| Compound | Space group | Theory | E_f [eV per atom] |
|---|---|---|---|
| PbHgTe2 | R3m | PBE+D3(BJ) | -0.04 |
| CuNaBr2 | R-3m, no. 166 | PET-OMat-S (machine-learned potential) | -0.90 |